First-principles data

- In5GaN6 (Cm, No. 8): hybrid DFT (HSE06) enthalpy of formation 0.00 eV per atom
- Sr2MgH6 (P-3m1): DFT-PBEsol enthalpy of formation -0.49 eV per atom
- tetragonal cesium pertechnetate: AM05 (remark: doubtful: it includes the strain energy of another functional's geometry) enthalpy of formation -1.82 eV per atom
- TaWB (P4/mbm, No. 127): hybrid DFT (HSE06) (remark: doubtful: it includes the strain energy of another functional's geometry) enthalpy of formation -0.51 eV per atom
- Co3Ni (R-3m, No. 166): r2SCAN+rVV10 (remark: doubtful: it includes the strain energy of another functional's geometry) enthalpy of formation -0.01 eV per atom
- GaAl2N2P (P3m1, No. 156): DFT (r2SCAN) enthalpy of formation -0.70 eV per atom
- Sr6Rh2Ag (P-31m, No. 162): DFT-PBEsol enthalpy of formation -0.12 eV per atom
- CoCu5Al (R3m, No. 160): DFT (r2SCAN) enthalpy of formation 0.03 eV per atom